cubic B4P3N in No. 215 by GGA-PBEsol (remark: doubtful: it includes the strain energy of another functional's geometry) => E_f -0.33 eV atom⁻¹
monoclinic MgCdZn2S4 in No. 8 by GGA-PBEsol => E_f -0.91 eV atom⁻¹